| crystal | space group | functional | result |
|---|---|---|---|
| Zn₃MgSc₂ | P-3m1 | r2SCAN meta-GGA | states at the Fermi level per eV per atom of its element (Sc 3d) 1.11; states at the Fermi level per eV per atom of its element (Zn 3d) 0.013 |
| ZnPdLa₃ | C2/m | r2SCAN meta-GGA | states at the Fermi level per eV per atom of its element (La 5d) 1.03; states at the Fermi level per eV per atom of its element (La 4f) 0.12; states at the Fermi level per eV per atom of its element (Pd 4d) 0.17; states at the Fermi level per eV per atom of its element (Zn 3d) 0.013 |
| Ta2Nb5Co6 | R-3m | r2SCAN meta-GGA | states at the Fermi level per eV per atom of its element (Ta 5d) 0.78; states at the Fermi level per eV per atom of its element (Nb 4d) 0.87; states at the Fermi level per eV per atom of its element (Co 3d) 0.78 |
| HfZrPt4Al2 | P-6m2 | r2SCAN meta-GGA | states at the Fermi level per eV per atom of its element (Hf 5d) 0.70; states at the Fermi level per eV per atom of its element (Zr 4d) 0.74; states at the Fermi level per eV per atom of its element (Pt 5d) 0.17; states at the Fermi level per eV per atom of its element (Al 3p) 0.55 |
| Ga₃CuTi₄ | P4/mmm | r2SCAN meta-GGA | states at the Fermi level per eV per atom of its element (Ti 3d) 0.73; states at the Fermi level per eV per atom of its element (Cu 3d) 0.11; states at the Fermi level per eV per atom of its element (Ga 4s) 0.009; states at the Fermi level per eV per atom of its element (Ga 4p) 0.11 |
| Ga₃RuNi₂ | P4/mmm | r2SCAN meta-GGA | states at the Fermi level per eV per atom of its element (Ni 3d) 0.40; states at the Fermi level per eV per atom of its element (Ru 4d) 0.46; states at the Fermi level per eV per atom of its element (Ga 4s) 0.028; states at the Fermi level per eV per atom of its element (Ga 4p) 0.18 |
| Y3Mg4 | I4/mmm | r2SCAN meta-GGA | states at the Fermi level per eV per atom of its element (Y 4d) 1.32 |
| Sc5Co2Pt | I4/mcm | r2SCAN meta-GGA | states at the Fermi level per eV per atom of its element (Sc 3d) 0.73; states at the Fermi level per eV per atom of its element (Co 3d) 0.48; states at the Fermi level per eV per atom of its element (Pt 5d) 0.091 |
| HfZrMnRh | F-43m | r2SCAN meta-GGA | states at the Fermi level per eV per atom of its element (Hf 5d) 0.20; states at the Fermi level per eV per atom of its element (Zr 4d) 0.23; states at the Fermi level per eV per atom of its element (Mn 3d) 0.26; states at the Fermi level per eV per atom of its element (Rh 4d) 0.34 |
| Lu2Nb2O7 | Fd-3m | r2SCAN meta-GGA | states at the Fermi level per eV per atom of its element (Lu 5d) 0.004; states at the Fermi level per eV per atom of its element (Lu 4f) 0.00; states at the Fermi level per eV per atom of its element (Nb 4d) 0.16; states at the Fermi level per eV per atom of its element (O 2p) 0.005 |
| Ba4In3Si | Pmm2 | r2SCAN meta-GGA | states at the Fermi level per eV per atom of its element (Ba 5d) 0.20; states at the Fermi level per eV per atom of its element (In 5s) 0.009; states at the Fermi level per eV per atom of its element (In 5p) 0.29; states at the Fermi level per eV per atom of its element (Si 3p) 0.068 |
| PbCdYb | P-62m | r2SCAN meta-GGA | states at the Fermi level per eV per atom of its element (Yb 5d) 0.17; states at the Fermi level per eV per atom of its element (Yb 4f) 0.36; states at the Fermi level per eV per atom of its element (Cd 4d) 0.005; states at the Fermi level per eV per atom of its element (Pb 6s) 0.032; states at the Fermi level per eV per atom of its element (Pb 6p) 0.16 |